Calculated properties

compound; system; theory; remark; result
non-crystalline HfO2 with 6.7 surface OH groups per square nanometer; "reaction O-H* + HfCp2Cl2 → O-Hf(C5H5)2Cl* + HCl (HfCp2Cl2 = dichlorobis(cyclopentadienyl)hafnium) at a full inhibitor layer of aniline (bound by aniline + OH* → C6H6N* + H2O; 4.2 per nm²), A = 1.19 nm², P = 10 Pa"; transition-state theory on ωB97M-V//r2SCAN+rVV10; "not checked against measurements; from a constrained structure, not a true saddle; one patch of a glass that a learned potential made; with estimated vibrations"; base-10 logarithm of the unimolecular rate constant from the adsorbed state in s⁻¹ at 250 °C -26.9
non-crystalline SiO2 with 4.1 surface OH groups per square nanometer; "reaction O-H* + MoO2Cl2 → O-MoO2Cl* + HCl at a full inhibitor layer of methanesulfonic acid (bound by MeSO3H + OH* → CH3SO3* + H2O; 3.4 per nm²), A = 1.45 nm², P = 10 Pa"; transition-state theory on rev-vdW-DF2//r2SCAN+rVV10; "not checked against measurements; one patch of a glass that a learned potential made; the slab has a lower form; with estimated vibrations"; base-10 logarithm of the unimolecular rate constant from the adsorbed state in s⁻¹ at 400 °C -2.9
non-crystalline Al2O3 with 7.2 surface OH groups per square nanometer; "reaction [C5H7O2]* + Hf(NMe2)4 → NMe2* + [C5H7O2]Hf(NMe2)3* (Hf(NMe2)4 = tetrakis(dimethylamido)hafnium) at a full inhibitor layer of acetylacetone (enol) (bound by Hacac + OH* → C5H7O2* + H2O; 3.6 per nm²), less one molecule per cell,, A = 1.11 nm², P = 10 Pa"; transition-state theory on rev-vdW-DF2//r2SCAN+rVV10; "not checked against measurements; an unconfirmed saddle; one patch of a glass that a learned potential made; the slab has a lower form; with estimated vibrations"; base-10 logarithm of the unimolecular rate constant from the adsorbed state in s⁻¹ at 250 °C -16.0
a-Si3N4 with 4.3 NH2/nm² and 4.3 NH/nm²; "reaction N-[C4H8O]* + HfCp(NMe2)3 → N-Hf(C5H5)(NMe2)2* + [C4H8O]NMe2* (HfCp(NMe2)3 = (cyclopentadienyl)tris(dimethylamido)hafnium) at a full inhibitor layer of butanal (bound by butanal → C4H8O*; 0.9 per nm²), A = 1.16 nm², P = 10 Pa"; transition-state theory on HSE06-D3(BJ)//r2SCAN+rVV10; "not checked against measurements; a structure isn't fully relaxed; from a constrained structure, not a true saddle; its edge-sharing tetrahedra may be unusually reactive; one patch of a glass that a learned potential made; the slab has a lower form; with estimated vibrations"; base-10 logarithm of the unimolecular rate constant from the adsorbed state in s⁻¹ at 250 °C -46.0